Calculated properties

Q: What does v2-sregTM give for Sc2MnCuSn4 in Amm2?
A: The net magnetic moment μ is 0.3 μB per atom.

Q: What does DFT-PBEsol give for cubic TiCoPtAl in F-43m (uniaxial strain ε = +1.2% along [001])?
A: The net magnetic moment μ is 0.4 μB per atom.

Q: What does LAK give for tetragonal Mn2PtIn3 in P4/mmm?
A: The net magnetic moment μ is 1.2 μB per atom.

Q: What does rVV10 give for orthorhombic CoMnO2F2 in Cmmm (remark: not the ground state)?
A: The net magnetic moment μ is 1.0 μB per atom.

Q: What does DFT-HSE06 give for orthorhombic CrSI in Pmmn?
A: The net magnetic moment μ is 1.0 μB per atom.

Task: estimate the DFT-HSE06 result for tetragonal IrMn in P4/mmm (under biaxial strain of +1% in the (001) plane).
Answer: net magnetic moment μ 0.0 μB per atom

Q: What does v2-sregTM give for rhombohedral Sn2MnTe4 in R-3m (lattice fixed to that of Ge2MnTe4)?
A: The net magnetic moment μ is 0.5 μB per atom.

Task: estimate the HSE12 result for tetragonal LaMnSiN in P4/nmm (ferromagnetic (110) sheets with alternating magnetization).
Answer: net magnetic moment μ 0.0 μB per atom

Q: What does DFT-HSE06 give for tetragonal Y2Mn3OsSi4 in P-4m2?
A: The net magnetic moment μ is 1.1 μB per atom.

Q: What does DFT-r2SCAN give for orthorhombic lutetium nickelate (LuNiO3) in Pnma (strained +2.25% in shear between [010] and [100])?
A: The net magnetic moment μ is 0.2 μB per atom.

Task: estimate the DFT-r2SCAN result for monoclinic CoCrRhSe4 in Cm (lattice fixed to that of CoTiRhSe4).
Answer: net magnetic moment μ 0.6 μB per atom

Q: What does DFT (LDA) give for tetragonal UGeSe in I4/mmm (uniaxial strain ε = +1% along [001])?
A: The net magnetic moment μ is 0.6 μB per atom.

Q: What does DFT-r2SCAN give for orthorhombic PVO4 in Cmcm?
A: The net magnetic moment μ is 0.3 μB per atom.

Q: What does DFT-PBEsol give for triclinic iron tungstate (FeWO4) in P-1 (remark: doubtful: it relaxed to a cell whose proportions differ from the given one's by over 8%)?
A: The net magnetic moment μ is 0.7 μB per atom.

Q: What does vdW-DF2 give for TaCo6Al5 in Cmmm?
A: The net magnetic moment μ is 0.2 μB per atom.

Q: What does DFT-PBEsol give for rhombohedral copper metasilicate (CuSiO3) in R3c?
A: The net magnetic moment μ is 0.2 μB per atom.